Simulation summary

adsorbate-free Al (111) facet, surface Al atom (bonded to 9 Al, and to S of the adsorbate; 0.2 Å above the adsorbate-free surface's top heavy atom) beside intact adsorbed EtSH, θ = 0.91 nm⁻² | r2SCAN+rVV10 | shortest bond length Al-Al: 2.82 Å | longest bond length Al-Al: 2.96 Å | bond length Al-S (to the adsorbate): 2.61 Å